At the SevenNet-0 (machine-learned potential) level, Mo3B2 [P4/mbm] shows an atomic volume of 11.6 Å³/atom.

According to EAM (force field), body-centered cubic aluminium has an energy relative to fcc of 52.98 meV per atom.

At the r²SCAN level, cubic Mg$_{2}$Sc$_{6}$BO [Fm$\bar{3}$m] (remark: doubtful: the average over energy may be far from the value at the Fermi level itself, and can even change the other way) shows a near-Fermi-level density of states (DOS, window half-width ≈ 0.2 eV) of 1.032 states/eV per atom.

According to sX-LDA, Sr2Mn2OTe2F2 [I4/mmm] (-1% uniaxial strain along [110]) has a calculated bandgap energy of 2.74 eV.

At the HSE level, monoclinic Co$_{2}$NiAl$_{3}$ [C2/m] (biaxially strained by -4.5% in the (001) plane) shows a calculated bandgap energy of 0.00 eV.

According to B3LYP+SOC, monoclinic ZrTiBr$_{8}$ [P2] (constrained to the HfZrBr$_{8}$ lattice) has a calculated bandgap energy of 3.35 eV.

According to MACE-MPA-0 (machine-learned potential), orthorhombic Al$_{3}$Rh$_{3}$NiPd$_{2}$Zn$_{3}$ [Imm2] (remark: doubtful: the cell and its end members may not have kept one structure) has a ΔE$_{mix}$ vs. F$\bar{4}$3m AlRhPdZn and F$\bar{4}$3m AlRhNiZn of -0.431 meV per atom.

According to PBEsol+DMFT, rhombohedral IrCo$_{3}$GeSi$_{3}$ [R3] has a calculated bandgap energy of 0.00 eV.

According to GGA-PBEsol, HfPtZn2 [Fm-3m] has an atomic volume of 15.1 Å³/atom.

At the GGA-PBEsol level, tetragonal Mg$_{2}$Hg$_{2}$SeTe$_{3}$ [P$\bar{4}$m2] shows an atomic volume of 32.5 Å³/atom.

According to PET-OMat-S (machine-learned potential), trigonal In$_{4}$Al$_{2}$AsSb$_{5}$ [P3m1] has a bulk elastic modulus of 43 GPa.

At the MACE-MPA-0 (machine-learned potential) level, cubic FeNi$_{7}$ [Fm$\bar{3}$m] shows an atomic volume of 11.0 Å³/atom.

According to WC, monoclinic Ag$_{4}$HfTe$_{3}$S [Cm] (remark: doubtful: it includes the strain energy of another functional's geometry) has a formation enthalpy of -0.25 eV/atom.

According to LDA, orthorhombic AlPd$_{2}$Ga [Cmcm] (constrained to the MgPd$_{2}$Ga lattice) has a near-Fermi-level density of states (DOS, window half-width ≈ 0.2 eV) of 0.356 states/eV per atom.

According to GGA-PBEsol, rhombohedral ScSb$_{2}$InO$_{6}$ [R3] has a bulk elastic modulus of 43 GPa.

According to HSE, tetragonal LaAg$_{2}$GeSi [I4mm] has an elastic stiffness coefficient c$_{33}$ of 150.6 GPa, an elastic stiffness coefficient c$_{44}$ of 71.04 GPa, a Poisson's ratio from the Hill-averaged bulk and shear moduli of 0.235, a longitudinal sound velocity v$_{l}$ (polycrystalline) of 4.733 km/s, a polycrystalline shear wave velocity of 2.784 km/s and an elastic Debye temperature θ$_{D}$ of 336.5 K.

At the PBEsol+DMFT level, tetragonal CaMnAs [P4/nmm] shows a maximum long-time d-shell magnetic moment in the paramagnetic phase of 3.160 μB and a largest instantaneous d-electron local moment of 3.377 μB.

According to SOGGA11-X, rhombohedral TaS$_{2}$H [R3m] has a calculated bandgap energy of 4.42 eV.

At the HSE06+D3(BJ) level, Pt3S2Se4 [Cm] shows a calculated bandgap energy of 0.35 eV.

At the vdW-DF-C09 level, orthorhombic Y$_{2}$Zr$_{2}$PbSb [Imma] (remark: doubtful: it includes the strain energy of another functional's geometry) shows a formation enthalpy of -0.68 eV/atom.

At the GGA-PBEsol level, cubic Ta$_{3}$Te [Pm$\bar{3}$n] shows a Poisson's ratio from the Hill-averaged bulk and shear moduli of 0.296, a longitudinal sound velocity v$_{l}$ (polycrystalline) of 4.530 km/s, a polycrystalline shear wave velocity of 2.438 km/s and an elastic Debye temperature θ$_{D}$ of 309.2 K.

According to GGA-PBEsol, Ti2Ge5C7 [R3m] (+2.4% biaxial strain in the (0001) plane, other dimensions held) has a calculated bandgap energy of 0.99 eV.

According to rVV10, MoVS2Se2 [P3m1] has a formation enthalpy of -0.80 eV/atom.

At the r2SCAN-L level, tetragonal Zr$_{2}$NiAu [P4mm] shows a near-Fermi-level density of states (DOS, window half-width ≈ 0.2 eV) of 0.638 states/eV per atom and a Fermi velocity averaged over the Fermi surface of 3.891 10⁵ m/s.

At the GGA-PBEsol level, rhombohedral AuAlS$_{2}$ [R$\bar{3}$m] shows a hole conductivity effective mass (directional harmonic mean) of 0.603 m0, a polycrystalline shear modulus in the Voigt-Reuss-Hill approximation of 30.73 GPa, a Young's modulus (Voigt–Reuss–Hill average) of 82.40 GPa, an elastic stiffness coefficient c$_{11}$ of 113.8 GPa and an elastic stiffness coefficient c$_{12}$ of 38.75 GPa.

According to r²SCAN, rhombohedral Cd$_{2}$Pb$_{2}$SnS$_{5}$ [R3m] (constrained to the Mg$_{2}$Pb$_{2}$SnS$_{5}$ lattice) has a lowest optical phonon frequency at Γ (imaginary shown as negative) of 38.18 cm^-1.

According to GGA-PBEsol, orthorhombic Sc$_{2}$HfN$_{3}$ [Immm] has a lowest optical phonon frequency at Γ (imaginary shown as negative) of 187.1 cm^-1, a λ$_{ep}$ of 0.308 and an electron mean free path λ (300 K) of 14.79 nm.

According to PET-MAD-S 1.6 (machine-learned potential), rock-salt InAs [Fm-3m] (-4.5% uniaxial strain along [110], other dimensions held) has an E(ε) − E(0) of 16.43 meV per atom and a tension-positive uniaxial stress of -5.433 GPa.

At the SevenNet-0 (machine-learned potential) level, tetragonal TiPdPtAu [I$\bar{4}$m2] shows an elastic stiffness coefficient c$_{44}$ of 71.13 GPa, a Poisson's ratio from the Hill-averaged bulk and shear moduli of 0.392, a longitudinal sound velocity v$_{l}$ (polycrystalline) of 4.196 km/s, a polycrystalline shear wave velocity of 1.770 km/s and an elastic Debye temperature θ$_{D}$ of 237.0 K.

According to BLYP, trigonal Zn$_{8}$Se$_{3}$Te$_{5}$ [P3m1] (remark: doubtful: it includes the strain energy of another functional's geometry) has a formation enthalpy of -0.58 eV/atom.

At the MACE-MPA-0 (machine-learned potential) level, tetragonal Zn$_{2}$SnSiAs$_{4}$ [I$\bar{4}$2m] (remark: without LO-TO splitting) shows a highest Γ-point phonon frequency of 366 cm^-1.

According to r2SCAN+D3(BJ), trigonal GaAl$_{3}$B$_{2}$As$_{6}$ [P3m1] has an atomic volume of 19.5 Å³/atom.